Simulation summary

[DFT-LDA] In₆N₄PAs [#156] (remark: doubtful: it includes the strain energy of another functional's geometry): formation energy = 0.0 eV atom⁻¹
[SevenNet-l3i5 (machine-learned potential)] B₄NP₂As [#25] (remark: doubtful: it relaxed to a cell whose proportions differ from the given one's by over 8%; without LO-TO splitting): maximum zone-center phonon frequency (no LO-TO splitting) = 940 cm⁻¹